Computed values

r2SCAN+rVV10 run on CdTh5Se4 [R-3m] finished: net moment = 0.00 μB/atom
r²SCAN run on Ir₉Mn₃B₄ [P6̄m2, No. 187] finished: volume = 12.5 Å³/atom
r2SCAN+rVV10 run on Au₅Fe₂As₃ [P2₁, No. 4] finished: energy of formation = 0.03 eV/atom
r2SCAN+rVV10 run on LiGa(CO₃)₂·10H₂O [P1̄, No. 2] finished: bulk modulus = 30 GPa
r²SCAN run on OsFeY [Imma, No. 74] finished: volume = 17.4 Å³/atom
GGA-PBEsol run on Al₂Au₅SrAs [R3m, No. 160] finished: volume = 20.1 Å³/atom
r²SCAN run on (001) Fe₄Nb₄TaSi₄ surface [I4/m, No. 87] finished: surface energy = 2.76 J/m2
r2SCAN+U+rVV10 run on iron dioxide [C2/m, No. 12] finished: energy of formation = -1.08 eV/atom